First-principles data

A-La₂O₃, N–Zr defect pair (N(O)–Zr(La)), charge +3, spin 1/2, on the O site with 4 La at a mean 2.39 Å, about C1 symmetry, nucleus: La with 7 O at 2.31 to 2.94 Å and 1 N at 2.70 Å, 2.7 Å from the atom with the most spin by PBEsol on HSE06 geometries => net spin within the atom's Voronoi cell 0.026 electrons
diamond-cubic Ge [Fd3̄m], interstitial Fe, at the measured lattice, charge +1, spin 3/2, about C3v symmetry, nucleus: Ge with 4 Ge at 2.44 to 2.45 Å, 4.75 Å from the atom with the most spin, mean of 3 alike by r2SCAN on HSE06 geometries => net spin within the atom's Voronoi cell 0.007 electrons
HfZrO4 [Pc], Pt on Hf's site, polar orthorhombic phase, Hf and Zr in alternate (001) planes, charge +1, spin 1/2, about C1 symmetry, nucleus: Zr with 7 O at 2.01 to 2.38 Å, 2.38 Å from the atom with the most spin by PBEsol on HSE06 geometries => net spin within the atom's Voronoi cell -0.005 electrons
monoclinic HfO₂, Al–Ta defect pair (Al(Hf)–Ta(Hf)), charge +1, spin 1/2, about C1 symmetry, nucleus: Ta with 7 O at 1.95 to 2.24 Å, part of the defect, 4.04 Å from the atom with the most spin by PBEsol on HSE06 geometries (remark: a lower, rearranged state exists) => net spin within the atom's Voronoi cell -0.001 electrons
beta-Si3N4 [P63/m], C on N's site next to Si on N's site, charge -1, spin 1/2, on the N site with 3 Si at a mean 1.73 Å and the N site with 3 Si at a mean 1.73 Å, about C1 symmetry, nucleus: Si with 1 C at 1.95 Å and 3 Si at 2.11 to 2.19 Å, part of the defect, 2.11 Å from the atom with the most spin by r2SCAN on HSE06 geometries (remark: this charge is never the stable one) => net spin within the atom's Voronoi cell 0.170 electrons
zinc blende Si₀.₅Ge₀.₅ [F4̄3m], Cd replacing Si, an ordered alloy, charge -1, spin 1/2, about Cs symmetry, nucleus: Ge with 4 Si at 2.39 to 2.40 Å, 3.79 Å from the atom with the most spin by r2SCAN on HSE06 geometries (remark: sensitive to the k-mesh) => net spin within the atom's Voronoi cell 0.029 electrons
beta-SiC, B–P defect pair (B(C)–P(Si)), 3C polytype, charge +1, spin 1/2, about Cs symmetry, nucleus: C with 4 Si at 1.88 to 1.89 Å, 3.08 Å from the atom with the most spin, mean of 2 alike by r2SCAN on HSE06 geometries (remark: probably depends on the cell's size) => net spin within the atom's Voronoi cell 0.023 electrons
rutile SnO2 [P42/mnm], Tc on Sn's site, charge +2, spin 1/2, about D2h symmetry, nucleus: Sn with 6 O at 2.04 to 2.17 Å, 3.76 Å from the atom with the most spin, mean of 4 alike by r2SCAN on HSE06 geometries => net spin within the atom's Voronoi cell 0.003 electrons
m-ZrO₂, F–F defect pair (F(O)–F(O)), charge +1, spin 1/2, on the O site with 3 Zr at a mean 2.09 Å and the O site with 3 Zr at a mean 2.09 Å, about C1 symmetry, nucleus: Zr with 7 O at 2.07 to 2.30 Å, 3.33 Å from the atom with the most spin by HSE06 => net spin within the atom's Voronoi cell 0.043 electrons, s-projected spin magnetization within the atom's PAW sphere 0.003 electrons, atomic d spin population ρ_d (PAW sphere) 0.029 electrons
wurtzite AlN [P6₃mc], Sr replacing Al, charge +2, spin 3/2, about Cs symmetry, nucleus: Al with 4 N at 1.84 to 1.91 Å, 1.91 Å from the atom with the most spin, mean of 4 alike by HSE06 (remark: the ground state is unsure) => net spin within the atom's Voronoi cell -0.005 electrons, s-projected spin magnetization within the atom's PAW sphere -0.003 electrons, net p-electron spin within the atom's projector augmented-wave sphere -0.006 electrons, atomic d spin population ρ_d (PAW sphere) 0.003 electrons
cubic GaP, Ti replacing Ga, charge 0, spin 1/2, about D2 symmetry, nucleus: Ga with 4 P at 2.35 to 2.36 Å, 3.89 Å from the atom with the most spin, mean of 4 alike by r2SCAN on HSE06 geometries => net spin within the atom's Voronoi cell 0.011 electrons
zircon-type HfSiO₄, P–Ti defect pair (P(Si)–Ti(Hf)), charge -3, spin 1, about C1 symmetry, nucleus: Si with 4 O at 1.65 to 1.74 Å and 1 P at 2.33 Å, 3.53 Å from the atom with the most spin by HSE06 => net spin within the atom's Voronoi cell 0.005 electrons, s-projected spin magnetization within the atom's PAW sphere 0.001 electrons, net p-electron spin within the atom's projector augmented-wave sphere 0.002 electrons, atomic d spin population ρ_d (PAW sphere) 0.001 electrons